1. YbRu₂Si₂(100) surface (I4/mmm), slab thickness = 6.2 Å: r²SCAN+rVV10 (remark: doubtful: it includes the strain energy of another functional's geometry) surface energy σ 2.40 J/m^2
2. ordered Cd₀.₅Zn₀.₅Se₀.₅Te₀.₅ (Cc), In replacing Zn (In_Zn), substituted fraction x = 1/8: DFT (r2SCAN) a-axis length 8.743 angstrom, unit-cell edge length b 8.722 angstrom, cell parameter along the c axis 7.524 angstrom, mean dopant-site bond length (CN = 4) 2.811 angstrom, atomic volume change ΔΩ/Ω0 2.536 %
3. MgTi₂C(101̄0) surface (P6₃/mmc), slab thickness = 13.3 Å: hybrid DFT (HSE06) work function Φ 3.12 eV
4. BaCoF₆ (R3̄m), neutral missing Ba atom (v_Ba), 32-atom simulation cell: BEEF-vdW net μ_spin per cell 6 Bohr magnetons, largest local magnetic moment (spin contribution) 1.084 Bohr magnetons
5. Zr₃Co₂Au (P4/mmm), neutral Zr on the Co site (Zr_Co), 24-atom simulation cell, with respect to the elemental phases: N12 (remark: doubtful: it includes the strain energy of another functional's geometry) formation enthalpy 2.04 eV
6. W3MoSe5Te3 (P1), neutral W vacancy (next to 3 Se and 3 Te), 24-atom cell, from the pure elements: optB88-vdW (remark: doubtful: it includes the strain energy of another functional's geometry) formation enthalpy 2.65 eV
7. ZrPbO₄ (I4₁md): DFT-PBEsol C13 140.5 GPa, C33 321.6 GPa, C44 66.74 GPa, ν_VRH 0.327, aggregate compressional wave velocity VP 5.904 km/s, transverse sound velocity vt of the polycrystalline aggregate 2.994 km/s
8. In5Ga3Te4Se4 (Cm), sheet, 2 layers: HSE12s (remark: doubtful) IP 5.46 eV